DFT results

With ωB97M-V/C-PCM//B3LYP-D4, we obtain for the aqueous reaction SiF₃-N(SiH₃)₂ + HF + H₃O⁺ (Si–N cleavage, silicon nitride cluster model) (extra explicit H2O: 3, etchant: 1 mol/L, preassociated, mechanism: associative) (remark: this method missed its lab check; ωB97M-V's Si-N barriers are far below those from measured etch rates) a Gibbs energy of activation at 25 °C taken as the largest increase from the reactants or any preceding minimum of 63.2 kJ mol⁻¹ and a lg(k/s⁻¹) per bond from Eyring theory at 25 °C and c(preassociated etchant) = 1 mol/L of 1.7.
Calculations on one molybdenum atom on an unsupported, defect-free monolayer of 1T-SnS₂ (at the minimum-energy position) with r2SCAN+rVV10 yield a distance from the sheet's mid-plane of 0.09 Å, a Bader partial charge of molybdenum of 1.44 e, a Hirshfeld magnetic moment of Mo of 1.73 μ_B, a total spin moment M_tot of 2 μ_B, a minimum Mo–S separation of 2.40 Å and a minimum Mo–Sn separation of 3.11 Å.
With B3LYP-D4/C-PCM, we obtain for the aqueous cleavage of the Si-O bond of SiH2(SiH3)-OH (a cluster model of silicon) by HF2⁻ (3 further explicit waters, etchant at 1 mol/L, associative path) (remark: this method missed its lab check) a Gibbs free energy at 25 °C of the upper point relative to the lower point (points taken from the ωB97M-V barrier) of 60.3 kJ mol⁻¹.
Calculations on an N atom (in C7H12HfNS; bonded to 2 C and Hf) of the adsorbed product of the step O-Hf(C5H5)(NMe2)2* + H2S → O-Hf(C5H5)(NMe2)(SH)* + HNMe2 (earlier: HfCp(NMe2)3 binds at O-H and loses NMe2 as HNMe2) on α-cristobalite SiO2(101) with 4.9 single silanols per nm² (coverage 0.61 per nm²) with PBEsol ΔSCF on r2SCAN+rVV10 geometries (remark: its lab check passed, but had no case like this; the product may have lower forms) yield a N 1s BE (vs. E_vac of the adsorbate-free surface, one-point calibration to experiment) of 403.60 eV.
With r2SCAN+SOC, we obtain for NbNiP₂ (space group Pnma) (r²SCAN geometry, b < a < c setting) a Sharvin conductance per unit area through the (111) plane of 0.295 ×10¹⁵ S/m².
With RPBE//rev-vdW-DF2, we obtain for the reaction H₂O* + I* → HI* + OH* on Si-terminated tetragonal WSi₂(112) (remark: a lower minimum lies just before the saddle) a transition-state energy relative to the separately adsorbed reactants of 0.39 eV.
With r²SCAN, we obtain for Ga on Si's site at the 30° Shockley partial in elemental silicon (space group Fd3̄m) (Burgers vector 1/6⟨112⟩, line along ⟨110⟩, glide plane (111), core structure: glide set, with its core atoms paired along the line, one defect per 15.4 Å of line) a shortest bond length of Ga at the dislocation core in the -1 charge state of 2.36 Å, a Löwdin charge on Ga at the dislocation core in charge state -1 of -0.24 e, a distance r from the core center, most stable site, charge state -1 of 3.3 Å and a percentage excess in Voronoi volume, in the pristine core, at its preferred site in charge state -1 of 5.3 %.
With r²SCAN, we obtain for tin at the commensurate interface between Cu(111) and the Ta-terminated (0001) surface of trigonal Ta₂N (solute on an Cu site 3.2 Å from the interface, one per 0.72 nm², 13:9 cell match, 13.9° rotation, Ta₂N strain -1.2% and -1.2%) (remark: not checked against measurements; an idealized interface, with no sites tried inside the Ta2N) a segregation energy ΔE_seg from a bulk Cu substitutional site (negative if bound) of -0.12 eV.
Calculations on the removal of one surface atom as AlI3(g) on NiAl(110) slab, initially bare, with I surface coverage of 8.7 atoms per square nanometre (lateral cell area of 0.92 nm²) with rev-vdW-DF2//r2SCAN+rVV10 (remark: not checked against measurements; a rebuilt layer, which a real surface needn't reach; an upper bound) yield a lowest removal energy found among the sites, with any ligands supplied by the surface of 1.02 eV.
Calculations on the gas-phase dissociation Mo(CO)3(NH3)⁺ → Mo(CO)3 + NH3⁺ with ωB97M-V//ωB97X-D3(BJ) (remark: not checked against measurements; far from the other functionals) yield a dissociation energy at 0 K of 4.46 eV.
With HSE, we obtain for a Cu-for-Ti substitution in tetragonal strontium titanium trioxide (charge -2, spin 1/2, about C1 symmetry, nucleus: Ti with 6 O at 1.80 to 2.06 Å, 3.86 Å from the atom with the most spin) (remark: some of the distortion may be the host's own) a Voronoi atomic spin population ρ of 0.004 electrons, an atomic s spin population ρs (PAW sphere) of 0.001 electrons, a spin-up minus spin-down p occupation in the atom's PAW sphere of 0.001 electrons and a d-projected spin magnetization within the atom's PAW sphere of 0.004 electrons.
Calculations on the reaction P-O + HF → P-F + H-O of one molecule with one P-O bond in BPSG with an atomic ratio B:P:Si = 3:2:14 (modeled as Si₂₈B₆P₄O₇₅) (for cleavage of an individual 1.56 Å P–O bond chosen for a low-lying transition state, target P bearing 4 O, departing O shared by 1 P and 1 Si, bridging angle 147°) with r2SCAN on r2SCAN+rVV10 geometries (remark: not checked against measurements; the glass is a bond-switching model) yield an E(pre-reaction complex) − E(empty glass) − E(free molecule) of -0.27 eV.